DFT results

* Cd6Te4SSe in Cm, #8: vdW-DF formation energy -0.5 eV/atom
* HfSeTe in P3m1, #156, isolated sheet, 1 layer: LDA density of states within about 0.2 eV of the Fermi level 0.239 states/eV per atom